{"formula": "TaMn2FeC", "sg": "P4/mmm", "xc": "DFT (r2SCAN)", "partial DOS of Ta 5d states at E_F per eV and Ta atom": 0.24, "partial DOS of Mn 3d states at E_F per eV and Mn atom": 0.53, "partial DOS of Fe 3d states at E_F per eV and Fe atom": 0.30, "partial DOS of C 2p states at E_F per eV and C atom": 0.017}
{"formula": "BaPtSi", "sg": "P2_1/c", "xc": "DFT (r2SCAN)", "partial DOS of Ba 5d states at E_F per eV and Ba atom": 0.35, "partial DOS of Pt 5d states at E_F per eV and Pt atom": 0.20, "partial DOS of Si 3p states at E_F per eV and Si atom": 0.41}
{"formula": "Ag5Au6Ga", "sg": "Cmmm", "xc": "DFT (r2SCAN)", "partial DOS of Ag 4d states at E_F per eV and Ag atom": 0.048, "partial DOS of Au 5d states at E_F per eV and Au atom": 0.10, "partial DOS of Ga 4s states at E_F per eV and Ga atom": 0.16, "partial DOS of Ga 4p states at E_F per eV and Ga atom": 0.53}
{"formula": "In3Se2S2", "sg": "C2/m", "xc": "r²SCAN+rVV10", "partial DOS of In 5s states at E_F per eV and In atom": 0.18, "partial DOS of In 5p states at E_F per eV and In atom": 0.051, "partial DOS of Se 4p states at E_F per eV and Se atom": 0.099, "partial DOS of S 3p states at E_F per eV and S atom": 0.098}
{"formula": "Cs3Au2Br7", "sg": "I4/mmm", "xc": "r²SCAN+rVV10", "partial DOS of Au 5d states at E_F per eV and Au atom": 0.26, "partial DOS of Br 4p states at E_F per eV and Br atom": 0.13}
{"formula": "chalcopyrite cadmium tin diarsenide", "xc": "r²SCAN+rVV10", "partial DOS of Cd 4d states at E_F per eV and Cd atom": 0.00, "partial DOS of Sn 5s states at E_F per eV and Sn atom": 0.00, "partial DOS of Sn 5p states at E_F per eV and Sn atom": 0.00, "partial DOS of As 4s states at E_F per eV and As atom": 0.00, "partial DOS of As 4p states at E_F per eV and As atom": 0.002}
{"formula": "KPtCl6", "sg": "C2/c", "xc": "r²SCAN+rVV10", "partial DOS of Pt 5d states at E_F per eV and Pt atom": 0.77, "partial DOS of Cl 3p states at E_F per eV and Cl atom": 0.59}
{"formula": "ordered Hf0.25Zr0.75Cu", "sg": "Cm", "xc": "DFT (r2SCAN)", "partial DOS of Hf 5d states at E_F per eV and Hf atom": 1.30, "partial DOS of Zr 4d states at E_F per eV and Zr atom": 1.28, "partial DOS of Cu 3d states at E_F per eV and Cu atom": 0.16}
{"formula": "La6Sb2AsSe3", "sg": "C2/m", "xc": "r²SCAN+rVV10", "partial DOS of La 5d states at E_F per eV and La atom": 0.59, "partial DOS of La 4f states at E_F per eV and La atom": 0.11, "partial DOS of Sb 5s states at E_F per eV and Sb atom": 0.002, "partial DOS of Sb 5p states at E_F per eV and Sb atom": 0.092, "partial DOS of As 4s states at E_F per eV and As atom": 0.001, "partial DOS of As 4p states at E_F per eV and As atom": 0.061}
{"formula": "TaPtTe2", "sg": "P2_1/c", "xc": "r²SCAN+rVV10", "partial DOS of Pt 5d states at E_F per eV and Pt atom": 0.32, "partial DOS of Ta 5d states at E_F per eV and Ta atom": 1.14, "partial DOS of Te 5s states at E_F per eV and Te atom": 0.010, "partial DOS of Te 5p states at E_F per eV and Te atom": 0.25}
{"formula": "Ti5RhIr6", "sg": "Immm", "xc": "DFT (r2SCAN)", "partial DOS of Ti 3d states at E_F per eV and Ti atom": 0.48, "partial DOS of Rh 4d states at E_F per eV and Rh atom": 0.73, "partial DOS of Ir 5d states at E_F per eV and Ir atom": 0.27}
{"formula": "SrBiRhO6", "sg": "P-31c", "xc": "DFT (r2SCAN)", "partial DOS of Sr 4d states at E_F per eV and Sr atom": 0.040, "partial DOS of Bi 6s states at E_F per eV and Bi atom": 0.030, "partial DOS of Bi 6p states at E_F per eV and Bi atom": 0.035, "partial DOS of Rh 4d states at E_F per eV and Rh atom": 1.12, "partial DOS of O 2p states at E_F per eV and O atom": 0.20}
{"formula": "ScNiAs", "sg": "Pnma", "xc": "DFT (r2SCAN)", "partial DOS of Sc 3d states at E_F per eV and Sc atom": 0.080, "partial DOS of Ni 3d states at E_F per eV and Ni atom": 0.045, "partial DOS of As 4s states at E_F per eV and As atom": 0.001, "partial DOS of As 4p states at E_F per eV and As atom": 0.010}
{"formula": "LaMg10Zn2", "sg": "Fmmm", "xc": "DFT (r2SCAN)", "partial DOS of La 5d states at E_F per eV and La atom": 1.05, "partial DOS of La 4f states at E_F per eV and La atom": 0.087, "partial DOS of Zn 3d states at E_F per eV and Zn atom": 0.004}
{"formula": "SrRu2Si2", "sg": "I4/mmm", "xc": "DFT (r2SCAN)", "partial DOS of Sr 4d states at E_F per eV and Sr atom": 0.29, "partial DOS of Ru 4d states at E_F per eV and Ru atom": 0.42, "partial DOS of Si 3p states at E_F per eV and Si atom": 0.24}
{"formula": "Ta2Cr4C3As3", "sg": "C2/c", "xc": "DFT (r2SCAN)", "partial DOS of Ta 5d states at E_F per eV and Ta atom": 0.78, "partial DOS of Cr 3d states at E_F per eV and Cr atom": 0.75, "partial DOS of C 2p states at E_F per eV and C atom": 0.13, "partial DOS of As 4s states at E_F per eV and As atom": 0.015, "partial DOS of As 4p states at E_F per eV and As atom": 0.21}
{"formula": "CsV2OS2", "sg": "P4/mmm", "xc": "DFT (r2SCAN)", "partial DOS of V 3d states at E_F per eV and V atom": 0.56, "partial DOS of O 2p states at E_F per eV and O atom": 0.15, "partial DOS of S 3p states at E_F per eV and S atom": 0.024}
{"formula": "La2Pd5Ga", "sg": "I4mm", "xc": "DFT (r2SCAN)", "partial DOS of La 5d states at E_F per eV and La atom": 0.22, "partial DOS of La 4f states at E_F per eV and La atom": 0.044, "partial DOS of Pd 4d states at E_F per eV and Pd atom": 0.15, "partial DOS of Ga 4s states at E_F per eV and Ga atom": 0.036, "partial DOS of Ga 4p states at E_F per eV and Ga atom": 0.66}
{"formula": "YPdSi", "sg": "Pmmn", "xc": "DFT (r2SCAN)", "partial DOS of Y 4d states at E_F per eV and Y atom": 0.36, "partial DOS of Pd 4d states at E_F per eV and Pd atom": 0.16, "partial DOS of Si 3p states at E_F per eV and Si atom": 0.28}
{"formula": "FeCu2Al7", "sg": "P4/mnc", "xc": "DFT (r2SCAN)", "partial DOS of Fe 3d states at E_F per eV and Fe atom": 0.49, "partial DOS of Cu 3d states at E_F per eV and Cu atom": 0.059, "partial DOS of Al 3p states at E_F per eV and Al atom": 0.17}
{"formula": "La5Pt2Sb", "sg": "I4/mcm", "xc": "DFT (r2SCAN)", "partial DOS of La 5d states at E_F per eV and La atom": 0.93, "partial DOS of La 4f states at E_F per eV and La atom": 0.10, "partial DOS of Pt 5d states at E_F per eV and Pt atom": 0.15, "partial DOS of Sb 5s states at E_F per eV and Sb atom": 0.030, "partial DOS of Sb 5p states at E_F per eV and Sb atom": 0.18}
{"formula": "CaZrRh", "sg": "P4/nmm", "xc": "DFT (r2SCAN)", "partial DOS of Ca 3d states at E_F per eV and Ca atom": 0.57, "partial DOS of Zr 4d states at E_F per eV and Zr atom": 1.52, "partial DOS of Rh 4d states at E_F per eV and Rh atom": 0.39}
{"formula": "Rh2In2Ga", "sg": "P4/mbm", "xc": "DFT (r2SCAN)", "partial DOS of Rh 4d states at E_F per eV and Rh atom": 0.72, "partial DOS of In 5s states at E_F per eV and In atom": 0.046, "partial DOS of In 5p states at E_F per eV and In atom": 0.31, "partial DOS of Ga 4s states at E_F per eV and Ga atom": 0.048, "partial DOS of Ga 4p states at E_F per eV and Ga atom": 0.21}
{"formula": "MoNi9Sn2", "sg": "P4/mmm", "xc": "DFT (r2SCAN)", "partial DOS of Mo 4d states at E_F per eV and Mo atom": 1.97, "partial DOS of Ni 3d states at E_F per eV and Ni atom": 0.70, "partial DOS of Sn 5s states at E_F per eV and Sn atom": 0.017, "partial DOS of Sn 5p states at E_F per eV and Sn atom": 0.42}
{"formula": "SrNbNiAs2", "sg": "I-4m2", "xc": "DFT (r2SCAN)", "partial DOS of Sr 4d states at E_F per eV and Sr atom": 0.31, "partial DOS of Nb 4d states at E_F per eV and Nb atom": 1.87, "partial DOS of Ni 3d states at E_F per eV and Ni atom": 0.69, "partial DOS of As 4s states at E_F per eV and As atom": 0.022, "partial DOS of As 4p states at E_F per eV and As atom": 0.18}
{"formula": "MgInSi", "sg": "P2_1/m", "xc": "DFT (r2SCAN)", "partial DOS of In 5s states at E_F per eV and In atom": 0.091, "partial DOS of In 5p states at E_F per eV and In atom": 0.35, "partial DOS of Si 3p states at E_F per eV and Si atom": 0.14}
{"formula": "Mn3Co", "sg": "Immm", "xc": "DFT (r2SCAN)", "partial DOS of Mn 3d states at E_F per eV and Mn atom": 0.37, "partial DOS of Co 3d states at E_F per eV and Co atom": 0.19}
{"formula": "CuInTiTe3", "sg": "P2_1/m", "xc": "r²SCAN+rVV10", "partial DOS of Cu 3d states at E_F per eV and Cu atom": 0.010, "partial DOS of In 5s states at E_F per eV and In atom": 0.030, "partial DOS of In 5p states at E_F per eV and In atom": 0.020, "partial DOS of Ti 3d states at E_F per eV and Ti atom": 0.47, "partial DOS of Te 5s states at E_F per eV and Te atom": 0.002, "partial DOS of Te 5p states at E_F per eV and Te atom": 0.034}
{"formula": "MgPdP", "sg": "P-62m", "xc": "DFT (r2SCAN)", "partial DOS of Pd 4d states at E_F per eV and Pd atom": 0.64, "partial DOS of P 3p states at E_F per eV and P atom": 0.71}
{"formula": "Ba2GdCu3O7", "sg": "Pmmm", "xc": "DFT (r2SCAN)", "partial DOS of Ba 5d states at E_F per eV and Ba atom": 0.015, "partial DOS of Gd 5d states at E_F per eV and Gd atom": 0.009, "partial DOS of Gd 4f states at E_F per eV and Gd atom": 0.010, "partial DOS of Cu 3d states at E_F per eV and Cu atom": 0.32, "partial DOS of O 2p states at E_F per eV and O atom": 0.21}
{"formula": "Ba4EuPt3O12", "sg": "C2/m", "xc": "DFT (r2SCAN)", "partial DOS of Ba 5d states at E_F per eV and Ba atom": 0.036, "partial DOS of Eu 5d states at E_F per eV and Eu atom": 0.014, "partial DOS of Eu 4f states at E_F per eV and Eu atom": 0.89, "partial DOS of Pt 5d states at E_F per eV and Pt atom": 0.56, "partial DOS of O 2p states at E_F per eV and O atom": 0.22}
{"formula": "Ca2Pt2InGe3", "sg": "Cm", "xc": "DFT (r2SCAN)", "partial DOS of Ca 3d states at E_F per eV and Ca atom": 0.27, "partial DOS of Pt 5d states at E_F per eV and Pt atom": 0.24, "partial DOS of In 5s states at E_F per eV and In atom": 0.11, "partial DOS of In 5p states at E_F per eV and In atom": 0.27, "partial DOS of Ge 4s states at E_F per eV and Ge atom": 0.077, "partial DOS of Ge 4p states at E_F per eV and Ge atom": 0.34}